[r²SCAN+rVV10] cubic PbSe(100) on a cubic AgCl(100) substrate: work of separation = 0.572 J/m², shortest distance across = 2.87 Å, interface dipole = -0.810 eV
[r²SCAN+rVV10] P63mc GaN(11-20) on R-3m CdCN2(01-12): work of separation = 0.799 J/m², shortest distance across = 2.01 Å, interface dipole = 0.650 eV
[r²SCAN+rVV10] Cmc21 MoP2(021) on I4/mcm Cr5B3(112), fit 2: work of separation = 4.41 J/m², shortest distance across = 2.17 Å, contact potential = -0.234 eV
[r²SCAN+rVV10] tetragonal WSi₂(110) on a tetragonal La₂O₂Te(103) substrate, lattice match 3 (remark: this method failed a lab check: work of separation): work of separation = 1.39 J/m²
[r²SCAN+rVV10] tetragonal Ba₂CaWO₆(101) on a cuprite Cu₂O(111) substrate: work of separation = 1.36 J/m², shortest distance across = 1.84 Å, interface dipole = -2.40 eV
[r²SCAN+rVV10] cubic NaBr(100) on a cubic PbSe(100) substrate: work of separation = 0.505 J/m², shortest distance across = 3.03 Å, interface dipole = -0.449 eV
[r²SCAN+rVV10] P-3m1 MgI2(0001) on P63/mmc MoSe2(0001): work of separation = 0.215 J/m², shortest distance across = 3.78 Å, interface dipole = -0.128 eV
[r²SCAN+rVV10] cubic TiCoSb(110) on a rhombohedral BaGeF₆(011̄2) substrate: work of separation = 0.631 J/m², shortest distance across = 2.05 Å, interface dipole = 0.690 eV
[r²SCAN+rVV10] D8m W₅Si₃(100) on a SiO₂(001) [I4̄2d] substrate (remark: this method failed a lab check: work of separation): work of separation = 0.996 J/m²
[r²SCAN+rVV10] t-ZrO₂(101) on a rhombohedral GeSb₂Te₄(0001) substrate: work of separation = 0.371 J/m², shortest distance across = 2.97 Å, interface dipole = 0.133 eV
[r²SCAN+rVV10] Fm-3m CaSe(100) on P42/mnm SnO2(110): work of separation = 0.910 J/m², shortest distance across = 2.32 Å, interface dipole = -1.79 eV
[r²SCAN+rVV10] Fm-3m Pt(100) on F-43m InAs(100) (remark: this method failed a lab check: work of separation): work of separation = 3.61 J/m²
[r²SCAN+rVV10] P63/mmc MnAs(10-11) on Cmcm BaPdS2(110) (remark: this method failed a lab check: work of separation): work of separation = 1.26 J/m²
[r²SCAN+rVV10] orthorhombic Nb₂B₃(010) on a cubic CdS(110) substrate (remark: this method failed a lab check: work of separation): work of separation = 2.07 J/m²
[r²SCAN+rVV10] orthorhombic Na₂PtO₂(011) on a monoclinic TiS₃(101̄) substrate: work of separation = 0.546 J/m², shortest distance across = 2.77 Å, interface dipole = -2.53 eV
[r²SCAN+rVV10] rhombohedral NaHoS₂(0001) on a trigonal MgBr₂(0001) substrate: work of separation = 0.250 J/m², shortest distance across = 3.17 Å, interface dipole = -0.222 eV